DFT results

| Compound | Space group | Case | Theory | Density of electronic states g(E) within roughly 0.2 eV on either side of the Fermi level [states/eV per atom] |
|---|---|---|---|---|
| Co2Al5 | C2/m | (001) surface, 5.9 Å film | DFT (LDA) | 0.619 |